Simulation summary

1. the gas-phase ligand exchange Si(CH3)4 + Zn(C2H5)2 → Si(CH2CH3)(CH3)3 + Zn(C2H5)(CH3): PBE0-D3(BJ)//ωB97X-D3(BJ) (remark: not checked against measurements) activation enthalpy ΔH‡ at 298 K for the singlet pathway from isolated reactants 201.2 kJ/mol